Computed values

- Na₂PdBr₂Cl₂ [#64]: r²SCAN+rVV10 compression modulus 19 GPa
- Y₁₈FeMo₅O₃₆ [#147]: r²SCAN+U compression modulus 158 GPa
- Ba₃BiO₅ [#31]: r²SCAN+rVV10 compression modulus 68 GPa
- Y₂CBr₂ [#164]: r²SCAN+D4 compression modulus 36 GPa
- Li₄CaSi₂S₂ [#164]: r²SCAN compression modulus 49 GPa
- LiTlBr4 [P21/c]: r²SCAN+rVV10 compression modulus 14 GPa
- HfTi₃C₃N [#160]: r²SCAN compression modulus 261 GPa
- La₂CuGaO₆ [#148]: r²SCAN compression modulus 178 GPa
- HfSe₅ [#63]: r²SCAN+D4 compression modulus 28 GPa
- AlRhBr₂Cl₄ [#2]: r²SCAN+rVV10 compression modulus 15 GPa
- Nb₇MoN₁₂ [#6]: r²SCAN compression modulus 325 GPa
- YCu₃I₆ [#31]: r²SCAN+rVV10 compression modulus 18 GPa
- Ni₁₃Pd₂ [#2]: r²SCAN compression modulus 201 GPa
- CsPt₃CdIn₄ [#115]: r²SCAN+rVV10 compression modulus 49 GPa
- Cd9Te7Se2 [Cmc21]: r²SCAN+rVV10 compression modulus 45 GPa
- Zr3Fe5Al [P63/mcm]: r²SCAN compression modulus 134 GPa
- Ti₉C₆Bi₂ [#12]: r²SCAN compression modulus 146 GPa
- Zn₅Sn₂Si₃N₁₀ [#82]: r²SCAN+rVV10 compression modulus 190 GPa
- FeAlV2O8 [C2/m]: r²SCAN+U compression modulus 111 GPa
- Ti₂Ta₃Hg₂C₄ [#164]: r²SCAN compression modulus 184 GPa
- Mo2AlB2 [P4/mbm]: r²SCAN compression modulus 277 GPa
- Ni₆AuGe₂ [#164]: r²SCAN compression modulus 191 GPa
- Li2CaOS [P63/mmc]: r²SCAN+rVV10 compression modulus 64 GPa
- Ca(HSO₄)₂ [#2]: r²SCAN+rVV10 compression modulus 22 GPa